Computed values

r²SCAN+rVV10 predicts that Mn₂TiS₆ (space group No. 164) has a m_h (∥ ab) of 1.6 m_e and a hole effective mass along c of 0.43 m_e.

r²SCAN gives Ba₂Ir₂GaSn₃ (space group No. 8) a Ba 5p electron count per atom (filled states) of 6.0, a mean energy of the filled barium 5p states measured from the Fermi level of -13.77 eV, an Ir 5d electron count per atom (filled states) of 8.3, a mean energy of the filled iridium 5d states measured from the Fermi level of -2.39 eV, a Ga 4s electron count per atom (filled states) of 1.3 and a mean energy of the filled gallium 4s states measured from the Fermi level of -6.39 eV.